r2SCAN predicts that a-SnO₂–ZnO–In₂O₃ (43.7 mol% SnO₂, 41.4 mol% ZnO, 14.9 mol% In₂O₃) (remark: a learned potential made the glass) has a static relative permittivity of 15.6.
r2SCAN gives amorphous Al48Hf34Zr18 oxide (remark: a learned potential made the glass) a static relative permittivity of 14.3.